With HSE06, we obtain for Cl4CsLiMg [P63, hexagonal] a calculated lowest direct bandgap of 6.62 eV.
With r2SCAN, we obtain for Ti2NbMo [Immm] a net magnetization of 0.0 μB/atom.